HSE06 run on TaNO (space group C2/m), Re substituting for Ta (next to 3 N and 3 O), 1 in 12 (remark: doubtful: two programs disagree under PBEsol) finished: substitution energy = 5.52 eV
r²SCAN+SOC run on BaRhAl6 intermetallic (space group P4/mmm), point defect Ga_Al (next to 5 Al), sublattice concentration 1/24 finished: substitution energy = -0.56 eV